Simulation summary

When the RhCl3* + H* → RhCl2* + HCl* step on the (110) surface of RhAl with mixed Al/Rh termination is calculated with r2SCAN+rVV10//rev-vdW-DF2 (remark: the same calculation in rev-vdW-DF2 missed its lab check; only an estimate, as no saddle converged), the activation barrier from the separately adsorbed reactants is 0.95 eV. When the reaction SiF* + H* → HF* + Si* on Mo/Si-terminated tetragonal MoSi2(110) is calculated with RPBE//rev-vdW-DF2 (remark: a lower path, on which other bonds change too, may exist), the activation barrier from the separately adsorbed reactants is 2.04 eV.